Calculated properties

Within rev-vdW-DF2, AlI3 adsorbed on Al/Co-terminated CoAl(110) precovered with 3.3 I per nm² (0.91 nm² cell) (remark: this method missed its lab check on clean surfaces) is found to have an adsorption energy E_ads (negative = bound) of -2.72 eV.
Within RPBE//rev-vdW-DF2, Ir(EtCp)(cod) adsorbed on Ir(211) precovered with 7.7 O per nm² (1.82 nm² cell, cod: 1,5-cyclooctadiene) (remark: the same calculation in rev-vdW-DF2 missed its lab check on clean surfaces) is found to have an adsorption energy E_ads (negative = bound) of -0.37 eV.